Computed values

With r2SCAN+rVV10, we obtain for BaS4Sc2 (space group #63) a mass of sulfur liberated in step 1 relative to initial sample mass of 5.4 %.
Calculations on K2S3Ti (space group #38) with r2SCAN yield a mass of sulfur liberated in step 1 relative to initial sample mass of 14.4 %.